With r2SCAN+rVV10, we obtain for a Zr atom (in C12H33N4Zr; bonded to 4 N, and to 2 O of the surface) of reacted Zr(NEtMe)4 (turned into C12H33N4Zr (with H from the slab, on Ga and O)) on amorphous InGaZnO4 surface with OH at an areal density of 6.9 nm⁻² (coverage 0.43 per nm²) (remark: one small patch, and a learned potential made the glass; the surface is metastable, as it has a lower form; other products may be lower) a shortest bond length Zr-N of 2.09 Å, a longest bond length Zr-N of 2.44 Å, a shortest bond length Zr-O (to the surface) of 2.08 Å, a longest bond length Zr-O (to the surface) of 2.18 Å and a height above the adsorbate-free surface's top heavy atom of 1.2 Å.

Calculations on a Zr atom (bonded to 4 N, and to 2 O of the surface) of intact adsorbed Zr(NEtMe)4 on bare monoclinic ZrO2(-111) (coverage 0.75 per nm²) with r2SCAN+rVV10 yield a shortest bond length Zr-N of 2.08 Å, a longest bond length Zr-N of 2.33 Å, a shortest bond length Zr-O (to the surface) of 2.16 Å, a longest bond length Zr-O (to the surface) of 2.42 Å and a height above the adsorbate-free surface's top heavy atom of 1.7 Å.